When CaCuZn₂ (R3m) is calculated with r²SCAN+SOC, the ΔEf is -0.22 eV per atom.
When Sc₄NSe₃ (Cmmm) is calculated with WC, the ΔEf is -1.81 eV per atom.
We ran r2SCAN meta-GGA on CdAl₂S₄ (I4/m) and found that its ΔEf is -1.10 eV per atom.
When Mg5Zn (P-6m2) is calculated with LAK, the ΔEf is 0.01 eV per atom.
When MgTi₂Ir₃ (P4/mmm) is calculated with vdW-DF3-opt2, the ΔEf is -0.79 eV per atom.
When NbWTa₂Si₄ (Pmm2) is calculated with r²SCAN+D3(BJ)+SOC (remark: doubtful: it includes the strain energy of another functional's geometry), the ΔEf is -0.24 eV per atom.
We ran HSE06 hybrid DFT on In₂Ga₂AlAs₅ (Imm2) and found that its ΔEf is -0.44 eV per atom.
When NaO₄Cl (I4̄2m) is calculated with MS2, the ΔEf is -0.60 eV per atom. When NaO4Cl (Cmcm) is measured, the formation enthalpy is -0.6621 eV/atom (298 K).
When Hg₅Se₂Te₃ (I4̄m2) is calculated with r²SCAN+D4 (remark: doubtful: it includes the strain energy of another functional's geometry), the ΔEf is -0.18 eV per atom.
When NbWRhAl (P4mm) is calculated with HSE06 hybrid DFT (remark: doubtful: it includes the strain energy of another functional's geometry), the ΔEf is -0.35 eV per atom.
When CaO (P63/mmc) is calculated with RPA@r²SCAN, the ΔEf is -3.12 eV per atom. Experimentally, CaO (lime, Fm-3m) has a formation enthalpy of -635.09 kJ/mol (298 K, calorimetry).
We ran r2SCAN meta-GGA on LaLuS₂F₂ (C2/m) and found that its ΔEf is -3.28 eV per atom.
We ran r²SCAN+SOC on LaPtAuIn (R3m) and found that its ΔEf is -0.86 eV per atom.
When LaYAuZn (F4̄3m) is calculated with PET-OMat-S (machine-learned potential), the ΔEf is -0.57 eV per atom.
When Pb4CdS3Se2 (I4mm) is calculated with MS0, the ΔEf is -0.48 eV per atom.
When Zr₃C₂ (R3̄c) is calculated with PET-OMAD-S (machine-learned potential), the ΔEf is -0.71 eV per atom.